Compound  Space group  Case  Method  Remark  Result  experiment
Pca2_1 HfO2 (110) slab in vacuum (8 cation layers)  -  polar axis c, at +1.5% biaxial strain, bare  r2SCAN on r2SCAN+rVV10 geometries  not checked against measurements  surface energy σ (mean of both faces, relative to the equally strained crystal) 1.74 J/m2; energy relative to the unstrained bulk monoclinic (P21/c) phase 585.8 meV per cation; bulk energy difference ΔE (equally strained parent crystal minus unstrained monoclinic P21/c) 75.5 meV per cation; absolute electrostatic potential energy difference between the vacuum regions on either side of the slab 0.00 eV  -
Pca2_1 Hf0.5Zr0.5O2 (111) slab in vacuum (2 cation layers)  -  polar axis c, Hf and Zr in alternate planes, with 1 × (F⁻ added on the positive face and O replaced by F on the negative face) per 45 Å² cell  r2SCAN+rVV10  not checked against measurements  surface energy σ (mean of both faces, relative to the crystal and free HF and H2O at 0 K) 1.02 J/m2; relative energy ΔE with the bulk m-phase (P21/c) and isolated HF and H2O at 0 K as reference states 763.2 meV per cation; polymorph energy of the bulk from which the slab was cut, measured from the monoclinic (P21/c) bulk 38.7 meV per cation; ΔE per added surface charge pair vs. the bare slab (HF consumed, H2O released, ΔE < 0 is favorable) -2.872 eV; vacuum level of the positively polarized surface relative to the negatively polarized surface 0.53 eV; ΔIP vs. bare film (bulk VBM reference, mean of both surfaces) 0.29 eV  -
a free-standing (001) film of 12 cation layers cut from polar orthorhombic (Pca21) ZrO2  -  polar axis c, with 1 × (F⁻ added on the positive face and O replaced by F on the negative face) per 27 Å² cell  LDA on r2SCAN+rVV10 geometries  not checked against measurements  surface energy σ (mean of both faces, relative to the crystal and free HF and H2O at 0 K) 1.11 J/m2; relative energy ΔE with the bulk m-phase (P21/c) and isolated HF and H2O at 0 K as reference states 194.6 meV per cation; polymorph energy of the bulk from which the slab was cut, measured from the monoclinic (P21/c) bulk 40.1 meV per cation; vacuum level of the positively polarized surface relative to the negatively polarized surface -0.68 eV  -
substrate-free film with 6 layers of cations cut parallel to (001) from a theta-phase Al2O3 crystal (C2/m)  -  indexed on a 11.8 × 2.9 × 5.6 Å cell, at -2% biaxial strain, bare  PBEsol on r2SCAN+rVV10 geometries  not checked against measurements  surface energy σ (mean of both faces, relative to the equally strained crystal) 2.03 J/m2; energy relative to the bulk α (corundum, R-3c) phase without strain 474.8 meV per cation; energy of the equally strained crystal that it was cut from relative to the bulk α (corundum, R-3c) phase without strain 128.4 meV per cation; absolute electrostatic potential energy difference between the vacuum regions on either side of the slab 0.00 eV  -
freestanding anatase (I41/amd) TiO2 (100) slab with 4 cation layers  -  bare  one-shot HSE06 on r2SCAN+rVV10 orbitals and geometries  not checked against measurements  surface energy σ (mean of both faces) 0.62 J/m2  -
a free-standing (100) film of 6 cation layers cut from β (C2/m) Ga2O3  -  indexed on a 12.2 × 3.0 × 5.8 Å cell, 2×1 cell, with 1 × (O added as a peroxide) on each face per 35 Å² cell  r2SCAN+rVV10  not checked against measurements  surface energy σ (mean of both faces, relative to the crystal and free O2 at 0 K) 1.38 J/m2; energy relative to the bulk β (C2/m) phase and free O2 at 0 K 253.6 meV per cation; adsorption energy per O atom as peroxide, relative to the bare film and O2 (negative if favorable) 1.082 eV; absolute electrostatic potential energy difference between the vacuum regions on either side of the slab 0.01 eV; ΔIP vs. bare film (bulk VBM reference, mean of both surfaces) 0.62 eV  -
TiSi  Pnma  (111) surface, outer planes as cut: Ti/Si/Si/Ti at depths of 0.0/0.6/1.0/1.6 Å, axes: 6.5 × 3.6 × 5.0 Å  RPBE//rev-vdW-DF2  not checked against measurements  surface energy σ 2.03 J/m2  -
Ti(11-24) slab  P63/mmc  unreconstructed, vicinal to (0001)  RPBE on rescaled PBEsol geometries  not checked against measurements  surface energy σ 1.92 J/m2  Ti (Im-3m): mean surface energy = 1.69 J/m² (solid at melting point)
free-standing (110) film of 10 cation layers cut from zinc blende (F-43m) AlN  -  indexed on a 4.4 × 4.4 × 4.4 Å cell, 2×2 cell, with 5 H2O taken up on each face per 54 Å² cell  PBEsol on r2SCAN+rVV10 geometries  the same calculation in r2SCAN+rVV10 missed its lab check  surface energy σ (mean of both faces, relative to the crystal and free H2O at 0 K) -1.46 J/m2; integral adsorption energy per H2O, starting from the uncovered film (negative for exothermic uptake) -2.634 eV  -
W(310) slab  Im-3m  unreconstructed, vicinal to (110)  r2SCAN+rVV10 on rescaled PBEsol geometries  not checked against measurements  surface energy σ 4.43 J/m2  W (Im-3m): mean surface energy = 2.9 J/m² (crystal-vapour)
Al3Ti(213) slab  I4/mmm  outer planes as cut: Al/Al/Ti/Al at depths of 0.0/0.4/0.7/1.1 Å, axes: 3.8 × 3.8 × 8.6 Å  rev-vdW-DF2  not checked against measurements  surface energy σ (at mid-range chemical potentials) 1.74 J/m2; surface energy σ (Al-poor limit) 1.76 J/m2; surface energy σ (Al-rich limit) 1.71 J/m2  -